At the PET-OMAD-S+D3(BJ) (machine-learned potential) level, aluminium nitride (Fm-3m) (biaxially strained by -1.5% in the (111) plane, cell otherwise fixed) shows a strain energy of 8.934 meV per atom and a direction-averaged in-plane stress σip (positive for tension) of -12.15 GPa. At the r²SCAN level, zinc telluride (P6_422) (biaxially strained by +2.4% in the (11-20) plane) shows a calculated energy gap of 0.9 eV. Experiment gives unstrained ZnTe (F-43m) a band gap of 2.26 eV (298 K). According to r²SCAN, TiPt6Pd (P4/mmm) (under 10 GPa) has a lowest zone-centre optic mode frequency (negative when imaginary) of 91.72 cm-1. According to WC, Nb3Ru4Al (I4/mmm) has an electronic density of states near the Fermi level (within about 0.2 eV) of 0.740 states/eV per atom. According to SCAN, BaAl2Te4 (I422) (remark: doubtful: it includes the strain energy of another functional's geometry) has a formation energy per atom of -1.0 eV atom⁻¹. At the PBEsol+DMFT level, Zr3IrNi2Zn3 (P-62m) shows a largest screened d-shell local moment in the paramagnetic phase of 0.031 μ_B, a maximum instantaneous local moment of a d shell of 1.025 μ_B and an effective mass enhancement of 1.049. At the B3PW91 level, K2Ag2ThS4 (C2/m) (-1.6% uniaxial strain along [100]) shows a calculated smallest valence-to-conduction band gap at the same k-point of 2.876 eV. According to B3PW91, ordered Ga0.5Al0.5Sb (R3m) has a calculated energy gap of 1.2 eV. According to r2SCAN+D3(BJ)-ATM, ilmenite-type calcium metastannate (biaxially strained by +1% in the (0001) plane) has a calculated smallest valence-to-conduction band gap at the same k-point of 3.888 eV. At the PBEsol+D3(BJ) level, ordered In0.5Al0.5P0.5Sb0.5 (Pmm2) (biaxially strained by -2% in the (001) plane) shows a calculated smallest valence-to-conduction band gap at the same k-point of 0.287 eV. According to HSE06, ordered WSi0.75Ge1.25 (Imm2) has an electronic density of states near the Fermi level (within about 0.4 eV) of 0.108 states/eV per atom and a WSi2–WGe2 mixing energy (I4/mmm endmembers as reference) of 22.18 meV per atom. At the MACE-MPA-0 (machine-learned potential) level, NaCrTiS4 (Cm) (at 2.5 GPa) shows a lowest zone-centre optic mode frequency (negative when imaginary) of 82.92 cm-1.